- triclinic RbCdBiBr$_5$Cl (P1): LAK (remark: doubtful: it includes the strain energy of another functional's geometry) mixing energy relative to RbCdBiBr$_6$ and RbCdBiCl$_6$ in the P312 structure -0.946 meV atom⁻¹